Calculated properties

InGaZnO4 in a low-density amorphous state at 4.75 g/cm³, In atom (neighbours O at 2.07, 2.12, 2.17, 2.20 and 2.22 Å; nearest metal Zn at 2.89 Å; 3.71 Å from the defect) at an O vacancy holding one H (charge 0; as H on metal; the missing O was bonded to 3 In; nearest metals In at 1.8 Å, In at 2.0 Å, In at 2.2 Å, Zn at 3.1 Å and Zn at 3.3 Å) by HSE06 on r2SCAN geometries (remark: a learned potential made the glass; it may ionize in a larger cell; this form is never the stable one in HSE06) => net s spin on the atom (in its PAW sphere) 0.001 electrons, net p spin on the atom (in its PAW sphere) 0.000 electrons, net d spin on the atom (in its PAW sphere) 0.000 electrons